DFT results

Task: estimate the rVV10 result for neutral V_Br in MoOBr4 [I4] (30-atom cell, μi = μi(pure element)).
Answer: ΔEf 1.42 eV

Task: estimate the r²SCAN+SOC result for neutral Sc_Ga in Sc10Ga3Sb3 [P-62m] (32-atom cell, μi = μi(pure element)) (remark: doubtful: it includes the strain energy of another functional's geometry).
Answer: ΔEf 2.91 eV

Task: estimate the r2SCAN result for neutral V_P (site 3 of 5) in InAl5P5Sb [Cm] (36-atom cell, μi = μi(pure element)).
Answer: ΔEf 4.46 eV

Q: What does r2SCAN give for a neutral Cr-on-Mo antisite (site 2 of 2) in Mo2CrRuN4 [P3m1] (32-atom cell, from the pure elements)?
A: The ΔEf is 0.25 eV.

Q: What does MACE-MPA-0 (machine-learned potential) give for a neutral Cu-on-Pt antisite (site 3 of 3) in Pt5Cu7 [C2/m] (36-atom cell, Pt-rich)?
A: The ΔEf is 0.32 eV.

Q: What does PBEsol give for neutral Ga_Ir in La2Ir3Ga [R-3m] (24-atom cell, μi = μi(pure element))?
A: The ΔEf is 0.38 eV.

Task: estimate the HSE06 result for neutral Al_Ag in Ca2AgAl7 [P4mm] (40-atom cell, μi = μi(pure element)) (remark: doubtful: it includes the strain energy of another functional's geometry).
Answer: ΔEf 0.48 eV

Q: What does r2SCAN give for a neutral Ba interstitial in BaGa [R-3m] (28-atom cell, Ba-rich)?
A: The ΔEf is 1.59 eV.

Q: What does MS1 give for neutral Fe_La in La2FePdO6 [R-3] (30-atom cell, μi = μi(pure element)) (remark: not the ground state; doubtful: it includes the strain energy of another functional's geometry)?
A: The ΔEf is 6.91 eV.

Q: What does PBEsol give for neutral V_Ni (3-fold site) in Fe3Ni20B6 [Fm-3m] (29-atom cell, μi = μi(pure element))?
A: The ΔEf is 1.97 eV.

Q: What does LDA give for neutral Te_i in La2AsTe [P4/mmm] (32-atom cell, μi = μi(pure element)) (remark: doubtful: it includes the strain energy of another functional's geometry)?
A: The ΔEf is 0.19 eV.

Task: estimate the PET-MAD-S 1.6 (machine-learned potential) result for neutral La_Pt in LaPt [Cmcm] (24-site supercell, μ_La at the La-rich limit).
Answer: ΔEf 1.46 eV